rhombohedral Co2NiRh (#166) by MACE-MPA-0 (machine-learned potential) (remark: without LO-TO splitting) -> highest zone-center phonon frequency 247 cm-1
ScFeGe (P-62m) by GGA-PBEsol -> density of states within about 0.2 eV of the Fermi level 0.807 states/eV per atom